DFT results

compound & space group & functional & ER of the wire-grid polarizer (WGP) at 248 nm [dB] & WGP transmittance at 248 nm [%] \\
\hline
CoTi$_2$O$_2$(PO$_4$)$_2$ & P2$_1$/c, No. 14 & Meep, on r2SCAN+U with the gap of HSE06 & 9.6 & 71 \\
Gd$_3$GaO & Pm$\bar{3}$m, No. 221 & Meep, on r2SCAN & 22.6 & 44 \\